Simulation summary

With r2SCAN+SOC, we obtain for PtZr2Si2 (space group P4/mbm) an average volume per atom of 16.8 Å³/atom.

Calculations on a (10-10)-oriented surface of CrZrGe (space group P-62m) (d_slab = 11.7 Å) with HSE06 hybrid DFT yield a total magnetic moment per atom of 0.94 μ_B/atom.

With DFT (PBEsol), we obtain for a neutral O-site vacancy (V(O)) in SnRuBa2O6 (space group Fm-3m) (supercell size: 30 atoms) a DOS near E_F (about ±0.4 eV) of 0.380 states/eV per atom, a spin polarisation of the electronic states near the Fermi level of -66.61 %, a total magnetization of the cell of 6.536 μB and a largest atomic spin magnetic moment of 1.306 μB.

Calculations on a (110)-oriented surface of copper germanium sulfide (space group Cmc2_1) (d_slab = 11.1 Å) with r2SCAN meta-GGA yield an E_vac − E_CBM of 4.24 eV.

With HSE06 hybrid DFT, we obtain for a (010)-cut slab of diiron carbide (around 10 angstroms thick, outermost iron swapped out for chromium) a DOS near E_F (about ±0.2 eV) of 0.234 states/eV per atom, a spin polarisation of the electronic states near the Fermi level of 18.28 % and a largest atomic spin magnetic moment of 3.113 μB.

Calculations on cubic strontium ferrate(IV) with WC yield an average volume per atom of 11.0 Å³/atom.

With r2SCAN meta-GGA, we obtain for a neutral O-site vacancy (V(O)) (3-fold site) in FeSrO2Cl (space group C2/m) (supercell size: 30 atoms) (remark: not the ground state) a total magnetization of the cell of 28 μB and a largest atomic spin magnetic moment of 3.881 μB.

Calculations on SrMo6PS7 (space group P1) (close pair) with HSEsol (remark: doubtful: it includes the strain energy of another functional's geometry) yield a pairwise interaction energy ΔE_int (positive = repulsive) of -1.338 eV.

Calculations on Re-site Cr (Cr(Re)) in ReNaF6 (space group Fm-3m) (substituted fraction x = 1/4) with DFT (PBEsol) yield a DOS near E_F (about ±0.4 eV) of 0.518 states/eV per atom, a spin polarisation of the electronic states near the Fermi level of 99.72 %, a total magnetization of the cell of 7 μB and a largest atomic spin magnetic moment of 1.290 μB.

With DFT (PBEsol), we obtain for Sb-site Sn (Sn(Sb)) (6-fold site) in super-Cmcm indium antimonide (substituted fraction x = 1/12) an a-axis length of 6.019 angstrom, a length of lattice vector b of 6.166 angstrom, a c-axis lattice parameter of 17.51 angstrom, a ⟨d_NN⟩ (dopant site, 6-fold coordination) of 3.048 angstrom and a volume change per atom of -0.596 %.

Calculations on a (10-11)-oriented surface of Ag2Pd7 (space group P-31m) (d_slab = 10.6 Å) with r2SCAN meta-GGA yield a DOS near E_F (about ±0.2 eV) of 1.375 states/eV per atom.

With vdW-DF-cx, we obtain for a (010)-oriented surface of ZnCd4S3Se2 (space group Cm) (d_slab = 8.2 Å) a VBM depth below vacuum of 5.89 eV.

With DFT-LDA, we obtain for a (010)-oriented surface of Y6P5As (space group C2/m) (d_slab = 17.9 Å) a DOS near E_F (about ±0.2 eV) of 0.183 states/eV per atom.

Calculations on InRh5Sc4 (space group P4/mmm) with DFT (PBEsol) yield an average volume per atom of 16.2 Å³/atom.

Calculations on AlAu6La2 (space group P-3m1) with SevenNet-l3i5 (machine-learned potential) yield a G_VRH of 19.52 GPa, a Young's modulus E in the Hill approximation of 54.68 GPa, a second-order elastic constant C11 of 109.2 GPa, a second-order elastic constant C12 of 74.52 GPa, a second-order elastic constant C13 of 84.50 GPa and a second-order elastic constant C33 of 130.2 GPa.

With r2SCAN meta-GGA, we obtain for Bi substituting for Sb in La2AsSb (space group R-3m) (1 in 7) a DOS near E_F (about ±0.4 eV) of 0.125 states/eV per atom.